Simulation summary

1. substitutional P on Si sites at the (110) twin boundary of MnP-type NiSi, 1 solute atom per 0.68 nm²: PBEsol (remark: not checked against measurements) E_seg at the most stable segregation site, relative to a substitutional site in bulk NiSi (negative if bound) -0.07 eV